DFT results

We ran hybrid DFT (HSE06) on KSeO4 (P-1) (+0.75% uniaxial strain along [100]) and found that its cell volume per atom is 18 Å³ per atom.
We ran rMS-RPBEl on orthorhombic Ca₂Pd₂Zn (Immm) (+3.6% [010]/[100] shear strain) and found that its calculated bandgap is 0.0 eV.
We ran DFT-PBEsol on rhombohedral Cd₃Zn₂Se₃Te₂ (R3m) (2 GPa) and found that its electronic density of states near the Fermi level (within about 0.2 eV) is 0.281 states/eV per atom.
When CoNi2Pd3 (R32) is calculated with DFT (r2SCAN), the electronic density of states near the Fermi level (within about 0.2 eV) is 1.265 states/eV per atom, the near-EF spin polarization is -80.01 % and the maximum spin magnetic moment on a single atom is 2.216 Bohr magnetons.